Task: estimate the DFT-r2SCAN result for the (110) surface of Ca2CoRu3B4 [C2] (no spin).
Answer: γ$_{surf}$ 1.52 J m⁻²

Q: What does DFT-r2SCAN give for the cubic SnO$_2$(3 1 2) surface [Pa$\bar{3}$]?
A: The γ$_{surf}$ is 1.58 J m⁻².

Task: estimate the DFT-r2SCAN result for the Cd$_2$SrAs$_2$(10$\bar{1}$2) surface [P$\bar{3}$m1].
Answer: γ$_{surf}$ 0.62 J m⁻²

Task: estimate the DFT-r2SCAN result for the (0001) surface of V3AlC2 [P63/mmc].
Answer: γ$_{surf}$ 2.42 J m⁻²

Task: estimate the r2SCAN+rVV10 result for the (10-11) surface of Ge4TeSe3 [R3m].
Answer: γ$_{surf}$ 0.39 J m⁻²

Task: estimate the DFT-r2SCAN result for the (12-32) surface of Cu3RuO6 [R-3].
Answer: γ$_{surf}$ 0.74 J m⁻²

Task: estimate the DFT-r2SCAN result for the (10-1) surface of Cs12Hg11GeSb12Se36 [Cm] (remark: may be polar).
Answer: γ$_{surf}$ 0.25 J m⁻²

Q: What does DFT-r2SCAN give for the Hg$_2$MoO$_6$Se(1 2 0) surface [Pbcm] (remark: perhaps lowered by a distortion)?
A: The γ$_{surf}$ is 0.34 J m⁻².